Simulation summary

crystal & system & theory & remark & isotropic part of the ¹¹⁵In hyperfine tensor [MHz] & smallest-magnitude principal value of the ¹¹⁵In hyperfine tensor [MHz] & ¹¹⁵In hyperfine interaction along the principal axis of second-strongest coupling [MHz] & ¹¹⁵In HFCC (largest-magnitude principal component) [MHz] \\
\hline
amorphous InGaZnO4 cooled from the melt at 3 K/ps & In atom (neighbours O at 2.12, 2.12, 2.16, 2.16, 2.18 and 2.57 Å; nearest metal Ga at 2.86 Å; 4.51 Å from the defect) at an O vacancy (charge +1; the missing O was bonded to 1 In, 1 Ga and 2 Zn; nearest metals Ga at 1.9 Å, Zn at 2.0 Å, Zn at 2.3 Å, In at 2.5 Å and Zn at 3.0 Å) & LAK on r2SCAN geometries & not checked against measurements; a learned potential made the glass; the isotropic part lacks core polarization; this form is never the stable one in HSE06 & 74.2 & 72.7 & 73.1 & 76.9 \\
non-crystalline In–Ga–Zn oxide with [In]:[Ga]:[Zn] = 2:1:1 & In atom (neighbours O at 2.11, 2.15, 2.21, 2.21 and 2.22 Å; nearest metal Ga at 3.13 Å; 2.25 Å from the defect) at an O vacancy (charge +1; the missing O was bonded to 3 In and 1 Zn; nearest metals In at 2.0 Å, Zn at 2.1 Å, In at 2.3 Å, In at 2.3 Å and In at 3.7 Å) & HSE06 on r2SCAN geometries & not checked against measurements; a learned potential made the glass; it may ionize in a larger cell; this method's Ga and In couplings were 30 to 70% too small in two measured radicals; the isotropic part lacks core polarization; this form is never the stable one in HSE06 & 638 & 618 & 619 & 679 \\